{"compound": "the intermediate in the aqueous cleavage of the In-N bond of In(OH)2(H2O)-NHIn(OH)2(H2O) (a cluster model of InN) by HF", "system": "3 further explicit waters, etchant at 1 mol/L, a path on which the metal first binds the new group; at this point: with the bond whole and a new group other than water on the metal", "method": "B3LYP-D4/C-PCM", "angle of the new bond relative to the bond to the leaving group [degrees]": 174}